With HISS, we obtain for P-for-Si substitution near the SiO2/Si3N4 interface (at a depth of 0.9 Å in amorphous SiO2 from interface 2, with 1 N and 3 O nearest neighbors) (remark: one site in one model; shallow levels aren't counted) a stable charge state at the a-Si3N4 VBM of 1 e and a q at E_F = E_CBM of amorphous Si3N4 of -1 e.